Calculated properties

1. Ca adatom on free-standing single-layer hexagonal BN with a four-atom vacancy (one N plus its three nearest neighbours) whose 6 rim atoms are singly H-terminated: rev-vdW-DF2 on r2SCAN+rVV10 geometries (remark: not checked against measurements) activation energy for penetration of the sheet from the site where it lands 1.21 eV
2. In-Ga-Zn oxide (amorphous, 4:1:1 metal atomic ratio), O atom (bonded to 1 In, 2 Ga and 1 Zn at 1.89 to 2.44 Å), defect-free quenched configuration #6: HSE06 on r2SCAN geometries (remark: such values missed their lab check; a learned potential made the glass) ¹⁷O quadrupolar coupling constant C_Q 1.85 MHz
3. rutile GeO2, H interstitial complexed with As incorporated on the Ge sublattice, charge +1, spin 1/2, about C1 symmetry, nucleus: O with 2 Ge at 1.86 to 1.93 Å and 1 As at 1.91 Å, 1.91 Å from the atom with the most spin: r2SCAN on HSE06 geometries (remark: this charge is never the stable one) ¹⁷O NQCC 8.29 MHz, spin density integrated over the atom's Voronoi cell 0.104 electrons
4. amorphous GaZnO_x (Ga/Zn = 1/2), O atom (bonded to 4 Zn; 3.10 Å from the defect) at an O vacancy holding one H (charge +1; as H on metal; the missing O was bonded to 4 Zn; nearest metals Zn at 1.7 Å, Zn at 1.9 Å, Zn at 2.1 Å, Zn at 2.4 Å and Zn at 3.4 Å): r²SCAN (remark: such values missed their lab check; a learned potential made the glass; the sign means little, as η is near 1) ¹⁷O quadrupolar coupling constant C_Q 2.17 MHz, quadrupole asymmetry parameter η 0.90
5. the reaction HMe-amd* → Me-amd* + H* on Al-terminated NiAl(100), HMe-amd: N,N'-dimethylacetamidine, Me-amd: N,N'-dimethylacetamidinate: rev-vdW-DF2 TS N···H distance (bond cleavage) 1.56 Å, absolute value of the transition-state imaginary frequency, frozen slab 1315 cm-1, q_Bader(ads) at the TS -2.40 e, ΔE_ZPE‡ for the forward reaction -0.25 eV
6. MoP in P-6m2, Cd migration by the vacancy mechanism, on Mo's site, paired with a vacancy of Mo: r²SCAN (remark: not checked against measurements; a structure wasn't relaxed in its final electronic state; a saddle isn't fully relaxed; activation energies built on it missed their lab check) migration barrier within the (001) plane 3.90 eV, upper limit on the migration energy for diffusion in all three dimensions 5.54 eV, highest saddle-point energy for solute jumps, relative to the most stable solute–vacancy pair 0.57 eV
7. bare Ni(111), ordered monolayer of the amine C10H6F17N (R-NH2 → RNH2*, R = 1H,1H,2H,2H-perfluorodecyl), 2.75 molecules per nm², 1 per cell: optB88-vdW on rev-vdW-DF2 geometries (remark: not checked against measurements) energy change per molecule on reaction of the gas with the uncoated surface (negative if energy is released) -2.19 eV
8. In-Ga-Zn oxide (amorphous, 2:3:1 metal atomic ratio), O vacancy holding one H (charge 0; as H on metal; the missing O was bonded to 1 In, 2 Ga and 1 Zn; nearest metals Ga at 1.9 Å, Zn at 2.1 Å, Ga at 2.5 Å, In at 2.7 Å and Ga at 3.3 Å): r²SCAN (remark: not checked against measurements; a learned potential made the glass; it may ionize in a larger cell; this form is never the stable one in HSE06) overall ESR hyperfine broadening from In, Ga and H nuclei (standard deviation σ) 79.7 mT, square root of the second central moment of the full EPR spectrum due to In, Ga and H hyperfine interactions without the nucleus contributing most 52.3 mT, spin participation ratio (as a fraction of a cell of about 170 atoms) 0.057